{"formula": "Au_Ti in a-Ti47N33O20", "case": "mean of the per-site values", "xc": "r²SCAN", "remark": "a learned potential made the glass", "Bader charge of Au [e]": -0.51, "Bader volume of Au [Å³]": 19.5, "magnetic moment of Au [μB]": 0, "distance from Au to its nearest atom [Å]": 2.23}
{"formula": "interstitial Au in amorphous InGaZnO4", "case": "total charge +1, sample mean over the set of cells", "xc": "r²SCAN", "remark": "a learned potential made the glass", "Bader charge of Au (at the transition state of migration) [e]": 0.41, "net spin moment (at the transition state of migration) [μB]": 0.0, "distance from Au to its nearest atom (at the transition state of migration) [Å]": 2.05, "strain energy of the glass (at the transition state of migration) [eV]": 2.78}
{"formula": "interstitial Au in amorphous La2O3", "case": "q = -1, ensemble mean over amorphous models, lowest-energy site in each", "xc": "r²SCAN", "remark": "a learned potential made the glass", "Bader charge of Au [e]": -0.70, "net spin moment [μB]": 0.0}
{"formula": "tetragonal Ti2CN", "sg": "I41/amd", "case": "Au(C), alloy with ordered site occupancies", "xc": "r²SCAN", "Bader charge of Au [e]": -0.94, "magnetic moment of Au [μB]": 0, "relaxation volume [Å³]": 16.5, "shortest Au-Ti distance [Å]": 2.39, "shortest Au-C distance [Å]": 3.03, "shortest Au-N distance [Å]": 3.04}
{"formula": "extra Au atom in fluorosilicate glass (SiOF) with 7% F", "case": "q = -1, ensemble mean over amorphous models, lowest-energy site in each", "xc": "r²SCAN", "remark": "the glass is a bond-switching model", "Bader charge of Au [e]": -0.60, "net spin moment [μB]": 0.0}
{"formula": "cubic Mo3Si", "sg": "Pm-3n", "case": "diffusion of interstitial Au", "xc": "r²SCAN", "Bader charge of Au (in the lowest state) [e]": -1.32, "magnetic moment of Au (in the lowest state) [μB]": 0, "relaxation volume (in the lowest state) [Å³]": 26.1, "shortest Au-Si distance (in the lowest state) [Å]": 2.38, "shortest Au-Mo distance (in the lowest state) [Å]": 2.74}